| formula | space group | theory | band centre from the valence band top (filled shells, Br 4p) [eV] |
|---|---|---|---|
| MgZnInBr5 | C2/c | r2SCAN+rVV10 | -2.52 |
| rhombohedral NaAgPb2Br6 | R3 | r2SCAN+rVV10 | -1.94 |